Computed values

| Crystal | Symmetry | System | Theory | Remark | Result |
|---|---|---|---|---|---|
| reaction HF + SiH3(GeH3) → GeH3F + SiH4 in aqueous solution | - | undissociated solutes at 1 mol L⁻¹ in pure water, no explicit solvent molecules | ωB97M-V/SMD//B3LYP-D4 | checked against only a few measurements; the continuum hydrates HF too weakly | ΔG_rxn at 25 °C -43.1 kJ/mol; reaction electronic energy -36.3 kJ/mol |
| wurtzite GaN with Zn on 4.17% of the cation sites and Hf on 4.17% of the cation sites | - | stress-free, one quasi-random Ga44Zn2Hf2N48 cell, single domain | r2SCAN+rVV10 | not checked against measurements | e33 0.89 C m⁻²; e31 -0.45 C m⁻²; e15 -0.30 C m⁻²; piezoelectric modulus e31,f of a laterally clamped film -0.70 C m⁻² |
| the gas-phase dissociative ionization e⁻ + GeCl → Ge + Cl⁺ + 2 e⁻ | - | - | CCSD(T)//ωB97X-D3(BJ) | not checked against measurements; an atom's spin-orbit lowering may be too small | thermochemical reaction threshold ΔE(0 K) 16.87 eV |
| a-In-Ga-O (cation ratio In:Ga = 3:1) | - | In atom (bonded to 4 O at 1.97 to 2.10 Å), non-defective cell, melt-quench realization 4 | LAK on r2SCAN geometries | such values missed their lab check, which had only other elements; a learned potential made the glass | ¹¹⁵In quadrupolar coupling constant C_Q -298 MHz |
| a-HfO2 slab with 6.7 surface OH per nm² | - | tricarbonyl(trimethylenemethane)ruthenium adsorbed on a full inhibitor layer of 3-hexyne (bound by hexyne + H* → C6H11*; 2.5 per nm²), 1.19 nm² supercell, gas pressure 10 Pa | transition-state theory on r2SCAN+rVV10 | not checked against measurements; one patch of a glass that a learned potential made; with estimated vibrations | log10(equilibrium coverage) of the molecularly adsorbed species at 250 °C, as a fraction of sites and with reactions neglected -8.5 |
| solution reaction HCl + Sb(OH)2(OSb(OH)2) → SbCl(OH)2 + Sb(OH)3 (solvent: water) | - | undissociated solutes at 1 mol L⁻¹ in pure water, no explicit solvent molecules | ωB97M-V/SMD//B3LYP-D4 | checked against only a few measurements | ΔG_rxn at 25 °C -50.6 kJ/mol; reaction electronic energy -35.3 kJ/mol |
| carbon interstitial in an ruthenium(0001)/amorphous HfO2/ruthenium(0001) stack | - | separation of 1.0 Å from the electrode's top atomic plane facing interface 1, areal concentration 10.5×10¹³ cm⁻² | HSE | one site in one model; run without spin | Bader electron transfer from the defect to the electrode -0.67; Bader charge on C -0.79 e |
| vacuum-separated ZrO2 (111) slab containing 5 cation planes and constructed from the non-centrosymmetric orthorhombic structure (space group Pca2_1) | - | polar axis [001], HF-covered surfaces (1 HF/46 Å² each) | r2SCAN on r2SCAN+rVV10 geometries | not checked against measurements; includes the effect of the field from its faces' net charge; it may have no barrier to the lower form; only metastable | slab energy in excess of the bulk crystal and free HF at 0 K, divided by the total area of both surfaces 0.646 J/m²; energy measured from the monoclinic (P21/c) bulk and a reservoir of free HF at 0 K 234.5 meV per cation; average adsorption energy E_ads per HF molecule, referenced to the clean slab (negative if favourable) -2.006 eV |
| zircon-type HfSiO4 | - | Si-site B (B_Si), charge 0, spin 1/2, about Cs symmetry, nucleus: Hf with 8 O at 2.06 to 2.30 Å, 2.3 Å from the atom with the most spin | PBEsol on HSE06 geometries | the isotropic part lacks core polarization | isotropic hyperfine coupling constant of ¹⁷⁷Hf -8.74 MHz; ¹⁷⁷Hf dipolar HFC A_dip (A∥ = A_iso + 2A_dip) -0.46 MHz |
| NH3 adsorbed on bare bixbyite Y2O3(111) | - | coverage 0.52 per nm², intact | rev-vdW-DF2//r2SCAN+rVV10 | - | adsorption energy (negative if bound) -0.91 eV |
| single Mo vacancy in a freestanding 2H-MoTe2 monolayer | - | - | HSE | not checked against measurements | defect formation energy in the neutral charge state, with the Mo chemical potential set by bcc Mo 4.17 eV; neutral-state formation energy at the Mo-rich chemical potential limit 4.17 eV; neutral-state formation energy at the Te-rich chemical potential limit 3.17 eV |
| initially bare RuAl(110), after adsorbing 16.0 Br per nm² | - | reaction HBr(g) → Br(surface) + 1/2 H2(g), 1.00 nm² cell | RPBE//r2SCAN+rVV10 | r2SCAN+rVV10 missed its lab check; a rebuilt layer, which a real surface needn't reach; r2SCAN+rVV10's magnetism here may be an artefact | avg. reaction energy, zero to current coverage -0.37 eV |
| F atom transfer from adsorbed SiCl3F to the Si-terminated TaSi2(10-12) surface, leaving SiCl3* | - | - | RPBE//rev-vdW-DF2 | not checked against measurements | ΔE of reaction with adsorbates at infinite separation -0.20 eV |
| reaction [Ga(C2H7O7P2)(H2O)4]²⁺ ⇌ [Ga(C2H6O7P2)(H2O)4]⁺ + H⁺ in aqueous solution | - | ligand, in any protonation state: 1-hydroxyethane-1,1-diphosphonate | ωB97M-V/SMD//B3LYP-D4 with 12 explicit outer waters | this method missed its lab check; the method's mean absolute error on like measurements is 1.6 log units | pK_a at 25 °C -2.2; ΔG°_rxn(25 °C) -12.7 kJ/mol |
| diamond cubic Si | Fd-3m | interstitial H, net spin 1 μB at charge 0 and 0 μB at charge -1, in a metastable form at charge 0 | HISS | one charge is never the lowest (negative U) | mass-weighted displacement ΔQ between charge states 0 and -1 1.47 amu^½ Å; maximum ionic displacement between the 0 and -1 charge states 0.25 Å |
| (0001)-oriented hexagonal La2O3 with a hydroxyl-terminated surface carrying 10.0 OH sites per nm² | - | reaction OH* + aniline → NHPh* + H2O, 1.20 nm² of surface per supercell | rev-vdW-DF2//r2SCAN+rVV10 | not checked against measurements; the slab has a lower form; the surface has many forms, and lower ones may exist | ΔE_rxn (separated reactants → adsorbed products) -0.57 eV; energy of the separated products relative to the separated reactants 0.70 eV; desorption energy E_des of the gas-phase product 1.27 eV |
| gaseous BMe(NMe3) | - | name: methyl(trimethylamine)boron | ωB97X-D3(BJ) | - | ZPVE 4.414 eV |
| aqueous half-reaction [Cr(OH)2(H2O)4]⁺ + H⁺ + e⁻ ⇌ [Cr(OH)(H2O)4]⁺ + H2O | - | - | PBE0-D3(BJ)/SMD//B3LYP-D4 with no outer waters | the same calculation in ωB97M-V/SMD missed its lab check; the method's mean absolute error on like measurements is 0.38 V | E° vs SHE -0.09 V |
| dissociation step Al(C5H7O2)* → Al* + C5H7O2* (C5H7O2 = acetylacetonate) on Mo(110) | - | acac: acetylacetonate | RPBE//rev-vdW-DF2 | this method puts whole depositions too far uphill | ΔE of reaction with adsorbates at infinite separation 0.01 eV |
| PtAl | #198 | Pt randomly substituted for Al, 6.2 defects per 100 lattice sites, i.e. 12% of the Al sublattice | LDA on PBEsol geometries | - | g(EF), electronic density of states per atom at the Fermi level 0.35 states/(eV atom) |
| gas-phase ion-pair formation e⁻ + WOCl4(NHMe2) → WCl4(NHMe2)⁺ + O⁻ + e⁻ | - | - | ωB97M-V//ωB97X-D3(BJ) | not checked against measurements | thermochemical reaction threshold ΔE(0 K) 11.60 eV |
| reaction Rh(CH2CHCH)* → Rh* + CH2CHCH* on Si-terminated MnP-type RhSi(011) (axes b < a < c) | - | - | r2SCAN+rVV10//rev-vdW-DF2 | this method puts whole depositions too far uphill | ΔE of reaction with adsorbates at infinite separation 0.30 eV |
| bare Cu(111) | - | ordered monolayer of the alkyne C10H18 (R-C≡CH → RCC* + ½ H2, R = octyl), 5.21 molecules per nm², 2 per cell | r2SCAN+rVV10 on rev-vdW-DF2 geometries | this kind of calculation missed its lab check; such changes were mostly too negative | work function change upon coating -2.04 eV |
| OSG (SiCOH) with two methyl groups per three Si atoms (modeled as Si27C18O45H54) | - | reaction Si-O + H2S → Si-SH + H-O of one molecule with one Si-O bond, attack at Si bearing 3 O and 1 C, leaving O attached to 2 Si with a bond angle of 134°, at one 1.64 Å bond selected for a low-energy product | r2SCAN on r2SCAN+rVV10 geometries | barely checked against measurements; the glass is a bond-switching model; probably about 0.2 eV too low, to judge by coupled cluster on molecules | activation energy Ea from the lowest-energy pre-reaction state at the bond 2.05 eV |